DFT results

ZrCu2Ga3 in Cmmm
functional: r²SCAN
mean Bader charge (Zr): 1.33 e
mean Bader charge (Cu): -0.27 e
mean Bader charge (Ga): -0.27 e

LaCeHgO2 in I4mm
functional: r²SCAN
mean Bader charge (La): 1.91 e
mean Bader charge (Ce): 1.91 e
mean Bader charge (Hg): -1.11 e
mean Bader charge (O): -1.35 e